DFT results

crystal	space group	case	functional	remark	result
a single Ti adatom at a B step (with a triangular microfacet) of Pt(111)	-	-	transition-state theory on PBEsol	the same calculation in r2SCAN+rVV10 missed its lab check on barriers; the adatom is metastable, as it's lower once it enters or rearranges the surface	single-path hop rate of a step-attached adatom along the step foot at 25 °C 850000 s⁻¹; single-path hop rate of a step-attached adatom along the step foot at 100 °C 1.7e+07 s⁻¹; single-path hop rate of a step-attached adatom along the step foot at 250 °C 4.8e+08 s⁻¹; single-path hop rate of a step-attached adatom along the step foot at 400 °C 3.1e+09 s⁻¹
amorphous HfAl2O5	-	reaction Al-O + HCl → Al-Cl + H-O of one molecule with one Al-O bond, at one 1.8 Å bond picked as typical, with the attacked Al bonded to 5 O, and the leaving O to 2 Al and 1 Hf at angles of 101° and 103° to the bond	PBE0-D3(BJ) on r²SCAN+rVV10 geometries	the same calculation in r2SCAN+rVV10 missed its lab check on reaction energies; a learned potential made the glass; other bonds change too; the search is unsure in glasses with a metal; the molecule falls apart with no barrier; the attacked bond doesn't fully break; includes a lasting rearrangement of the glass	reaction energy ΔE referenced to the isolated molecule and the bare glass, negative if favorable 2.49 eV
Si2CN4	Aea2	interstitial K	r²SCAN with HSE06 band edges	a lower state may be missing; the carriers may be the host's own; a further charge may be stable	sole stable charge state 1 e
HfO₂/Si(001) interface	-	O vacancy (charge 0; 3.2 Å into the amorphous HfO2 from the interface; nearest its centre are Hf at 2.1 Å, Hf at 2.1 Å and Hf at 2.3 Å) in a stack	PBEsol on HSE06 geometries	atoms' shifts narrowly missed their lab check; one small model of the interface	defect-induced initial-state ΔEB(O 1s) for one atom at a distance of 3.8 Å from the defect center -0.09 eV; defect-induced initial-state ΔEB(O 1s) for one atom at a distance of 4.0 Å from the defect center 0.17 eV